First-principles data

Crystal; Theory; Remark; Ead, free-atom reference (negative for exothermic adsorption) [eV]
a single Cu adatom on Ag(111) under 1.5% of biaxial tension; DFT-PBEsol; the same calculation in r2SCAN+rVV10 missed its lab check on metal adatoms; -2.745
single Pt atom adsorbed on the Mo(110) surface at a biaxial tensile strain of 3%; DFT-PBEsol; the same calculation in r2SCAN+rVV10 missed its lab check on metal adatoms; -6.978
a single V adatom on Pd(100); r²SCAN+rVV10; "this method missed its lab check on metal adatoms; the adatom is metastable, as it's lower once it enters or rearranges the surface; the slab's magnetism may be an artefact"; -5.187
Au adatom on Pt(100); r²SCAN+rVV10; this method missed its lab check on metal adatoms; -4.002
single palladium adatom on the clean (001) face of tetragonal W2N isostructural with β-Mo2N; r²SCAN+rVV10; "this method missed its lab check on metal adatoms; the slab's magnetism may be an artefact; the surface is metastable, as it has a lower form"; -4.803
a single Zr adatom on Mg(0001); DFT-PBEsol; the same calculation in r2SCAN+rVV10 missed its lab check on metal adatoms; -3.252
single Ir atom adsorbed on the Au(111) surface at a biaxial tensile strain of 3%; DFT-PBEsol; "the same calculation in r2SCAN+rVV10 missed its lab check on metal adatoms; the adatom is metastable, as it's lower once it enters or rearranges the surface; functionals disagree on its spin"; -4.641
a single Mo adatom on TiN(111), with a full layer of NH in the places of the next N; rev-vdW-DF2; "the same calculation in r2SCAN+rVV10 missed its lab check on metal adatoms; the adatom is metastable, as it's lower once it enters or rearranges the surface; it has partly or wholly broken a bond of the surface; an idealized termination"; -4.813
a single Pd adatom on monolayer 1T-PtSe2; DFT-PBEsol; the same calculation in r2SCAN+rVV10 missed its lab check on metal adatoms; -2.842
lone Sb ad-atom directly on InAs(110), with no layer in between; r²SCAN+rVV10; not checked against measurements; -1.860
adsorbed Ni monomer on compressively strained Al(111) (3%, biaxial); DFT-PBEsol; the same calculation in r2SCAN+rVV10 missed its lab check on metal adatoms; -4.535
Cr adatom on Os(0001); RPBE; "the same calculation in r2SCAN+rVV10 missed its lab check on metal adatoms; functionals disagree on its spin"; -3.071
a single Re adatom on monolayer MoTe2; HSE06+D3(BJ)//r²SCAN+rVV10; "the same calculation in r2SCAN+rVV10 missed its lab check on metal adatoms; the adatom is metastable, as it's lower once it enters or rearranges the surface"; -1.497
Ga adatom on Ir(111); r²SCAN+rVV10; this method missed its lab check on metal adatoms; -4.014
single W adatom on Ag-substituted Cu(111) (Ag in 1/4 of the top layer); RPBE; "the same calculation in r2SCAN+rVV10 missed its lab check on metal adatoms; the added element's arrangement is assumed"; -2.826
isolated Ge atom adsorbed on diamond(111) capped by a full monolayer of H, one per top C atom; HSE06+D3(BJ)//r²SCAN+rVV10; not checked against measurements; -0.528
a single P adatom on bare β-Mo2N(001); rev-vdW-DF2; not checked against measurements; -5.794
Al adatom on W(211); DFT-PBEsol; the same calculation in r2SCAN+rVV10 missed its lab check on metal adatoms; -5.006
isolated Pd adatom on H-covered Ru(0001) (1 ML H, fcc sites); r²SCAN+rVV10; this method missed its lab check on metal adatoms; -3.396
single W adatom on Mn-substituted Ta(110) (Mn in 1/4 of the top layer); r²SCAN+rVV10; "this method missed its lab check on metal adatoms; the clean slab's structure differs between functionals; the added element's arrangement is assumed"; -6.695
single tin atom supported on bare α-Al2O3(0001); DFT-PBEsol; the same calculation in r2SCAN+rVV10 missed its lab check on metal adatoms; -2.025
a single Ti adatom on bare ZrN(100); RPBE; "the same calculation in r2SCAN+rVV10 missed its lab check on metal adatoms; the program warned about an electronic state"; -2.844
lone Ta ad-atom directly on GaN(10-10), with no layer in between; r²SCAN+rVV10; "this method missed its lab check on metal adatoms; the adatom is metastable, as it's lower once it enters or rearranges the surface"; -6.119
Ga adatom on Ni(111); RPBE; the same calculation in r2SCAN+rVV10 missed its lab check on metal adatoms; -2.963
Mn₁ on 1.5% biaxially strained (tensile) monolayer MoS2; r²SCAN+rVV10; "this method missed its lab check on metal adatoms; may depend on the cell and k-mesh; functionals disagree on its spin"; -1.233
single Ga atom adsorbed on monolayer WS2; rev-vdW-DF2; the same calculation in r2SCAN+rVV10 missed its lab check on metal adatoms; -1.052
S adatom on Zr(0001); r²SCAN+rVV10; "not checked against measurements; the slab's magnetism may be an artefact"; -6.930
single Cr atom adsorbed on monolayer WSe2; r²SCAN+rVV10; this method missed its lab check on metal adatoms; -0.885
In adatom on Rh(100); DFT-PBEsol; the same calculation in r2SCAN+rVV10 missed its lab check on metal adatoms; -4.235
lone Bi ad-atom directly on InP(110), with no layer in between; DFT-PBEsol; the same calculation in r2SCAN+rVV10 missed its lab check on metal adatoms; -2.141
individual Pd adatom on a bare (-111)-oriented monoclinic HfO2 substrate; HSE06+D3(BJ)//r²SCAN+rVV10; the same calculation in r2SCAN+rVV10 missed its lab check on metal adatoms; -1.914
lone Si ad-atom directly on MgO(100), with no layer in between; DFT-PBEsol; not checked against measurements; -2.202